Simulation summary

the reaction CH3CH(CH3)OH* → CH3CH(CH2)OH* + H* on Ru(0001) precovered with 1.9 (MeCp) per nm², 1.59 nm² cell; rev-vdW-DF2 (remark: this method missed its lab check on clean surfaces' barriers; any barrier to entering the layer is left out); energy of the transition state relative to the gas-phase reactant -0.03 eV
reaction Ir(EtCp)(cod)* → Ir(EtCp)* + cod* on Ir(100), cod: 1,5-cyclooctadiene; RPBE//rev-vdW-DF2 (remark: only an estimate, as no saddle converged); energy of the transition state relative to the gas-phase reactant 3.47 eV
HCOOH* → CHOH* + O* on Mo(321) precovered with 3.6 N(CH<sub>3</sub>)<sub>2</sub>/nm², in-plane cell area 1.11 nm²; optB88-vdW//rev-vdW-DF2 (remark: the same calculation in rev-vdW-DF2 missed its lab check on clean surfaces' barriers; any barrier to entering the layer is left out); energy of the transition state relative to the gas-phase reactant -1.06 eV
reaction Rh(acac)(cod)* → Rh(CH3C(O)CHC(CH2)O)(cod)* + H* on Rh(111) precovered with 15.9 Zn per nm², 1.57 nm² cell, acac: acetylacetonate, cod: 1,5-cyclooctadiene; RPBE//rev-vdW-DF2; energy of the transition state relative to the gas-phase reactant 2.95 eV